Computed values

When Fr2CrH4F10 (P21/c) is calculated with r2SCAN+U, the Cr spin moment magnitude (with SOC) is 1.62 Bohr magnetons and the total spin magnetization with SOC is 2.00 μB per formula unit.

We ran r2SCAN on TiCoIr6 (P4/mmm) and found that its Co spin moment magnitude (with SOC) is 2.18 Bohr magnetons.